DFT results

Q: What does r2SCAN+rVV10 give for the reaction Ga* + 3 F* + 3 Htfac(g) → Ga vacancy + Ga(tfac)3(g) + 3 HF(g) (tfac = trifluoroacetylacetonate) at a top Ga atom (originally bonded to 5 F) on GaF₃(011̄2) at its fivefold site (2.01 nm² cell) (remark: this method missed its lab check on which materials etch)?
A: The overall reaction energy, normalized per atom removed is 3.34 eV.

Q: What does HSE06-D3(BJ)//r2SCAN+rVV10 give for the etch reaction SnO2(s) + 4 CF3COOH(g) → Sn(CF3COO)4(g) + 2 H2O(g) of bulk crystalline SnO₂ (space group P42/mnm) (remark: only r2SCAN+rVV10 has a lab check's verdict)?
A: The overall reaction energy, normalized per atom removed is 0.94 eV.